Q: What does DFT (r2SCAN) give for near-interfacial V_O in model 2 of an amorphous SiO2/InGaZnO4 bilayer, both layers amorphous (1.7 Å into the amorphous SiO2 from interface 1) (remark: one site in one model; includes a wider rearrangement of the stack; the same calculation in HSE06 missed its lab check)?
A: The (+2/0) charge transition level above the VBM of amorphous InGaZnO4 is 1.47 eV.

Task: estimate the TASK result for near-interface Fe_Ga plus H in an a-HfO2/a-InGaZnO4 stack (2.9 Å into the amorphous InGaZnO4 from interface 1) (remark: one site in one model; the glass itself may hold the carrier; not checked against measurements).
Answer: (+2/+1) charge transition level above the VBM of amorphous InGaZnO4 0.00 eV

Q: What does HISS give for defect complex of an aluminum vacancy and an added hydrogen atom near the a-Al2O3/a-InGaZnO4 heterointerface (1.8 Å into the amorphous Al2O3 from interface 1) (remark: one site in one model; a metastable level in HSE06; the passivant doesn't stay bonded at the defect; its depth differs with its charge; the same calculation in HSE06 missed its lab check)?
A: The (0/-1) charge transition level above the VBM of amorphous InGaZnO4 is 2.23 eV.